First-principles data

formula; space group; method; remark; maximum zone-center phonon frequency (no LO-TO splitting) [cm^-1]
ordered Cd₀.₅Hg₀.₅S₀.₅Te₀.₅; R3m; PET-OMat-S (machine-learned potential); without LO-TO splitting; 240
W₃S₄Se₂; Cm; PET-OMAD-S+D3(BJ) (machine-learned potential); without LO-TO splitting; 426
TiVCo2Si2; Pmn21; MACE-MPA-0 (machine-learned potential); without LO-TO splitting; 423
intermetallic Fe₃Ni₂; Fmmm; EAM (force field); without LO-TO splitting; 369